[hybrid DFT (HSE06)] ZrMoN2 (P-6m2), Va_N⁰ (next to 2 Mo and 3 Zr), 32-atom cell, μi = μi(pure element) (remark: doubtful: it includes the strain energy of another functional's geometry): E_form = 1.90 eV
[SCAN+rVV10] MoSi3C4 (P1), neutral C vacancy (site 2 of 4), 32-atom cell, from the pure elements (remark: doubtful: it includes the strain energy of another functional's geometry): E_form = 1.57 eV
[DFT (PBEsol)] Zr2TiMoC4 (R3m), neutral Zr vacancy (site 2 of 2), 32-atom cell, from the pure elements: E_form = 7.73 eV
[r²SCAN+SOC] skutterudite rhodium triphosphide, Ar_i⁰, Rh-rich environment, 32 atoms per supercell (remark: doubtful: it includes the strain energy of another functional's geometry): E_form = 1.24 eV
[DFT (r2SCAN)] Ba2CaAu (R3m), neutral O interstitial, 28-atom cell, from the pure elements: E_form = -5.82 eV
[PET-MAD-S 1.6 (machine-learned potential)] Sc12GaAl3 (P4/mmm), Va_Al⁰ (site 2 of 2), 32-atom cell, μi = μi(pure element): E_form = 2.87 eV
[DFT (PBEsol)] K2NaInAs2 (C2/c), Na_i⁰, 24-atom cell, μi = μi(pure element): E_form = 0.99 eV
[hybrid DFT (HSE06)] Ga8N7P (Cm), Va_Ga⁰ (site 4 of 6), 32-atom cell, μi = μi(pure element) (remark: doubtful: it includes the strain energy of another functional's geometry): E_form = 3.64 eV
[BEEF-vdW] Y5AgZn2 (Fmmm), Va_Y⁰ (15-fold site), 32-atom cell, μi = μi(pure element) (remark: doubtful: it includes the strain energy of another functional's geometry): E_form = 2.05 eV
[PET-OMAD-S (machine-learned potential)] Pt11Al5 (P2/m), Va_Pt⁰ (site 5 of 7), Pt-rich environment, 32 atoms per supercell: E_form = 1.78 eV
[vdW-DF3-opt1] Zn2SeTe (R3m), neutral Te vacancy (site 1 of 4), 48-atom cell, from the pure elements (remark: doubtful: it includes the strain energy of another functional's geometry): E_form = 3.21 eV
[r²SCAN+D3(BJ)-ATM+SOC] Pt5S2Se6Te2 (Cm), Va_Pt⁰ (next to 4 Se and 2 Te), 30-atom cell, μi = μi(pure element) (remark: doubtful: it includes the strain energy of another functional's geometry): E_form = 2.76 eV
[DFT (PBEsol)] Hf2TaAu (P4/mmm), Au_Ta⁰, 32-atom cell, μi = μi(pure element) (remark: doubtful: it relaxed to a cell whose proportions differ from the given one's by over 8%): E_form = -0.69 eV
[BLYP] SrTa3O6 (R3m), Va_Ta⁰, 50-atom cell, μi = μi(pure element) (remark: doubtful: it includes the strain energy of another functional's geometry): E_form = -0.60 eV
[DFT (r2SCAN)] CoPtNi6 (P-6m2), Co_Ni⁰ (site 1 of 2), 24-atom cell, μi = μi(pure element): E_form = -0.20 eV
[DFT (LDA)] PbSe3 (Pnma), Va_Se⁰ (2-fold site), Pb-rich environment, 32 atoms per supercell (remark: doubtful: it includes the strain energy of another functional's geometry): E_form = 0.69 eV
[DFT (PBEsol)] La3ZnO (Imma), Va_Zn⁰, 30-atom cell, μi = μi(pure element): E_form = 1.90 eV
[DFT (r2SCAN)] SrRhZnIn (R3m), neutral In-on-Rh antisite, 32-atom cell, from the pure elements (remark: doubtful): E_form = 0.72 eV
[vdW-DF2] Sn2Si6C7Ge (R3m), neutral Ge-on-C antisite (site 7 of 7), 48-atom cell, from the pure elements (remark: doubtful: it includes the strain energy of another functional's geometry): E_form = 2.81 eV
[PET-OMat-S (machine-learned potential)] SrIr2B2 (Fddd), Va_B⁰, 30-atom cell, μi = μi(pure element): E_form = 2.03 eV
[SCAN+rVV10] Mg3Y3PdAuCu (P3), Y_i⁰, 27-atom cell, μi = μi(pure element) (remark: doubtful: it includes the strain energy of another functional's geometry): E_form = 2.78 eV
[DFT (r2SCAN)] Pd3Ag2S (P4132), S_Pd⁰, 24-atom cell, μi = μi(pure element): E_form = 1.39 eV
[DFT (r2SCAN)] Y2Nb2C3 (P-1), Va_C⁰ (next to 2 Nb), 35-atom cell, μi = μi(pure element): E_form = 1.94 eV
[DFT (PBEsol)] ScTi5Co6 (Immm), Co_Ti⁰ (site 2 of 3), 24-atom cell, μi = μi(pure element): E_form = 0.72 eV
[PET-OMat-S (machine-learned potential)] ZrPt2S2Te4 (P3m1), Te_Zr⁰, 36-atom cell, μi = μi(pure element) (remark: doubtful: it includes the strain energy of another functional's geometry): E_form = 4.16 eV
[mBEEF] Ba2Pt6SnGe (C2/m), Va_Pt⁰ (site 1 of 2), 30-atom cell, μi = μi(pure element) (remark: doubtful: it includes the strain energy of another functional's geometry): E_form = 0.77 eV
[BEEF-vdW] Zn2STe (Cm), H_i⁰, 36-atom cell, μi = μi(pure element) (remark: doubtful: it includes the strain energy of another functional's geometry): E_form = 1.87 eV
[MS-B86bl] TaVMo8Si6 (C2), Va_Si⁰ (next to 8 Mo, 1 Ta and 1 V), 32-atom cell, μi = μi(pure element) (remark: doubtful: it includes the strain energy of another functional's geometry): E_form = 3.26 eV
[DFT (PBEsol)] GeSi2 (Pmna), Ge_i⁰, Si-rich environment, 24 atoms per supercell: E_form = 2.96 eV
[DFT (r2SCAN)] Bi4Se2S (R-3m), B_i⁰, 28-atom cell, μi = μi(pure element) (remark: doubtful: it includes the strain energy of another functional's geometry): E_form = 2.72 eV
[vdW-DF2] Na2PbMnBr6 (R3), Pb_Br⁰ (site 2 of 2), 30-atom cell, μi = μi(pure element) (remark: doubtful: it includes the strain energy of another functional's geometry): E_form = 4.08 eV
[MACE-MPA-0 (machine-learned potential)] Ba2SiS4 (Ama2), neutral S-on-Si antisite, 28-atom cell, from the pure elements: E_form = 4.08 eV